{"formula": "scheelite-type VLuO4", "case": "(123) slab", "xc": "r2SCAN", "surface energy [J/m2]": 1.1}
{"formula": "monoclinic Cu2PbO2", "sg": "C2/c", "case": "temperature: 900, bands: hse06, carriers: electrons, doping: 19", "xc": "AMSET without the carriers' screening of phonons (r²SCAN's bands fitted to HSE06's, with spin-orbit coupling)", "Seebeck coefficient with 10¹⁹ electrons per cm³ at 900 K by AMSET [μV/K]": -339, "peak power factor with electrons at 900 K by AMSET [μW/(cm K²)]": 4.6, "peak power factor with electrons at 900 K by AMSET along the best axis [μW/(cm K²)]": 6.4, "ratio of the best axis's peak power factor with electrons at 900 K by AMSET to the worst axis's at that doping": 2.3, "peak figure of merit with electrons at 900 K for an assumed lattice": 0.32}
{"formula": "tetragonal SnNi2Dy2", "sg": "P4/mbm", "xc": "r2SCAN", "shear modulus [GPa]": 40, "Young's modulus [GPa]": 105}
{"formula": "Pt2Te", "sg": "Cmcm", "xc": "r²SCAN+D4", "highest plasma frequency of any direction [eV]": 4.16, "resistivity times mean free path [10⁻¹⁶ Ω m²]": 17.5, "resistivity times mean free path, along the best axis [10⁻¹⁶ Ω m²]": 12.8, "resistivity times mean free path, along the worst axis [10⁻¹⁶ Ω m²]": 27.7, "mean plasma frequency within the layers [eV]": 3.91}
{"formula": "rhombohedral MoWF6", "sg": "R-3", "xc": "r²SCAN+U+rVV10", "shear modulus [GPa]": 17, "Young's modulus [GPa]": 44}
{"formula": "monoclinic La2CaC6", "sg": "P21/c", "case": "temperature: 900, bands: hse06, carriers: electrons, doping: 19", "xc": "perturbation theory (r²SCAN)", "electronic permittivity, as AMSET was given it": 8.0}
{"formula": "hexagonal InCa3O2", "sg": "P63/mmc", "xc": "r2SCAN", "mean ε2 of the transitions between bands from 800 to 2500 nm": 6.6, "mean absorption of a small sphere in water from 700 to 1350 nm [μm² per μm³]": 8.5, "mean absorption of a small sphere in water from 400 to 700 nm [μm² per μm³]": 38.9}
{"formula": "tetragonal PdFeCa2H6", "sg": "P4/mmm", "xc": "r2SCAN", "remark": "the magnetic order is undecided", "net moment [μB/atom]": 0.1}